Simulation summary

Q: What does GGA-PBEsol give for YScPd₂ in Fm3̄m?
A: The elastic constant C44 is 28.34 GPa, the Drude plasma energy (mean over directions) is 6.393 eV, the resistivity times mean free path, ρλ (mean over directions) is 8.445 10⁻¹⁶ Ω m², the Poisson's ratio (Hill average) is 0.374, the longitudinal speed of sound in a polycrystal is 4.468 km/s and the transverse speed of sound in a polycrystal is 2.006 km/s.